Within DD-PBE0 on HSE06 geometries, a vacancy of O next to a vacancy of Si in HfSiO4 in I41/amd (charge -1, spin 1/2, about C1 symmetry, nucleus: Hf with 8 O at 1.92 to 2.37 Å, 4.48 Å from the atom with the most spin) (remark: this charge is never the stable one) is found to have a net spin on the atom (in its Voronoi cell) of 0.002 electrons.

Si on Ga's site next to Zn on Ga's site in InGaZnO4 in P2/m (Ga and Zn ordered in rows, charge +1, spin 1/2, about C1 symmetry, nucleus: Si with 4 O at 1.64 to 1.68 Å, part of the defect, 5.18 Å from the atom with the most spin) was studied in DD-PBE0 on HSE06 geometries, where its net spin on the atom (in its Voronoi cell) equals 0.000 electrons.

Within DD-PBE0 on HSE06 geometries, the Au_Si-B_Si associate in c-silicon (charge 0, spin 1, about C1 symmetry, nucleus: Si with 3 Si at 2.34 to 2.37 Å and 1 Au at 2.49 Å, 4.07 Å from the atom with the most spin) (remark: the ground state is unsure) is found to have a net spin on the atom (in its Voronoi cell) of 0.228 electrons.

Within DD-PBE0 on HSE06 geometries, Ti_Si in β-silicon nitride (charge -1, spin 1/2, about Cs symmetry, nucleus: Si with 4 N at 1.68 to 1.76 Å, 3.0 Å from the atom with the most spin, mean of 2 alike) is found to have a net spin on the atom (in its Voronoi cell) of 0.013 electrons.

Within r2SCAN on HSE06 geometries, P on Ge's site next to a vacancy of Si in zinc-blende SiGe in F-43m (an ordered alloy, charge -2, spin 1/2, about Cs symmetry, nucleus: Ge with 4 Si at 2.41 to 2.44 Å, 4.19 Å from the atom with the most spin, mean of 2 alike) is found to have a net spin on the atom (in its Voronoi cell) of 0.030 electrons.

Within r2SCAN on HSE06 geometries, the Al_Ga-V_Ga associate in alpha-gallium nitride (charge 0, spin 3/2, about Cs symmetry, nucleus: Ga with 4 N at 1.91 to 1.96 Å, 3.83 Å from the atom with the most spin, mean of 2 alike) is found to have a net spin on the atom (in its Voronoi cell) of -0.005 electrons.

Cu_Ti in rutile titanium dioxide in #136 (charge +2, spin 5/2, about C1 symmetry, nucleus: Cu with 6 O at 1.95 to 1.97 Å, part of the defect and with the most spin) was studied in hybrid DFT (HSE06) (remark: a lower, rearranged state exists), where its net spin on the atom (in its Voronoi cell) equals 1.096 electrons, its net s spin on the atom (in its PAW sphere) equals -0.012 electrons, its net p spin on the atom (in its PAW sphere) equals -0.020 electrons and its net d spin on the atom (in its PAW sphere) equals 1.133 electrons.

The F_C-N_C associate in 4H-silicon carbide (4H polytype, charge +1, spin 1/2, on the hexagonal site of C and the quasi-cubic site of C, about C1 symmetry, nucleus: Si with 3 C at 1.86 to 1.90 Å, with the most spin) was studied in r2SCAN on HSE06 geometries (remark: this charge is never the stable one), where its net spin on the atom (in its Voronoi cell) equals 0.394 electrons.

Within DD-PBE0 on HSE06 geometries, a vacancy of As in zinc-blende GaAs in F-43m (charge 0, spin 1/2, about Cs symmetry, nucleus: Ga with 3 As at 2.48 to 2.49 Å, with the most spin) (remark: this charge is never the stable one) is found to have a net spin on the atom (in its Voronoi cell) of 0.368 electrons.

Within r2SCAN on HSE06 geometries, F on O's site next to interstitial F in monoclinic HfO2 in P21/c (charge -1, spin 1/2, on the O site with 3 Hf at a mean 2.08 Å, about C1 symmetry, nucleus: F with 3 Hf at 2.19 to 2.65 Å, 1 F at 2.23 Å and 3 O at 2.35 to 2.47 Å, part of the defect, 2.65 Å from the atom with the most spin) is found to have a net spin on the atom (in its Voronoi cell) of 0.006 electrons.

Co_Ga in beta-gallium oxide (charge -1, spin 3/2, on the Ga site with 6 O at a mean 2.00 Å, about Cs symmetry, nucleus: Co with 6 O at 2.00 to 2.18 Å, part of the defect and with the most spin) was studied in hybrid DFT (HSE06), where its net spin on the atom (in its Voronoi cell) equals 2.740 electrons, its net s spin on the atom (in its PAW sphere) equals 0.006 electrons, its net p spin on the atom (in its PAW sphere) equals 0.012 electrons and its net d spin on the atom (in its PAW sphere) equals 2.711 electrons.

Within hybrid DFT (HSE06), H_i in zinc-blende gallium phosphide (charge 0, spin 1/2, about C3v symmetry, nucleus: P with 4 Ga at 2.36 to 2.37 Å, 2.37 Å from the atom with the most spin, mean of 3 alike) (remark: this charge is never the stable one) is found to have a net spin on the atom (in its Voronoi cell) of 0.041 electrons, a net s spin on the atom (in its PAW sphere) of 0.004 electrons, a net p spin on the atom (in its PAW sphere) of 0.016 electrons and a net d spin on the atom (in its PAW sphere) of 0.002 electrons.

Within hybrid DFT (HSE06), interstitial H in cubic Y2O3 in Ia-3 (charge 0, spin 1/2, about C3 symmetry, nucleus: Y with 6 O at 2.25 to 2.32 Å, 4.14 Å from the atom with the most spin, mean of 3 alike) (remark: this charge is never the stable one) is found to have a net spin on the atom (in its Voronoi cell) of 0.000 electrons.

Interstitial Pt in α-quartz SiO2 in P3221 (charge -1, spin 1/2, about C1 symmetry, nucleus: Si with 4 O at 1.66 to 1.86 Å and 1 Pt at 2.20 Å, 2.2 Å from the atom with the most spin) was studied in hybrid DFT (HSE06) (remark: this charge is never the stable one), where its net spin on the atom (in its Voronoi cell) equals 0.056 electrons, its net s spin on the atom (in its PAW sphere) equals 0.010 electrons, its net p spin on the atom (in its PAW sphere) equals 0.014 electrons and its net d spin on the atom (in its PAW sphere) equals 0.005 electrons.

Within hybrid DFT (HSE06), a vacancy of O in Si2N2O in Cmc21 (charge -1, spin 1/2, about C1 symmetry, nucleus: Si with 1 O at 1.63 Å and 3 N at 1.72 to 1.74 Å, 4.85 Å from the atom with the most spin) is found to have a net spin on the atom (in its Voronoi cell) of 0.011 electrons, a net s spin on the atom (in its PAW sphere) of 0.005 electrons and a net p spin on the atom (in its PAW sphere) of 0.005 electrons.

P_i in zinc-blende indium phosphide in #216 (charge +2, spin 1/2, about C3v symmetry, nucleus: In with 4 P at 2.54 to 2.63 Å, 3.42 Å from the atom with the most spin, mean of 3 alike) was studied in r2SCAN on HSE06 geometries (remark: this charge is never the stable one), where its net spin on the atom (in its Voronoi cell) equals 0.016 electrons.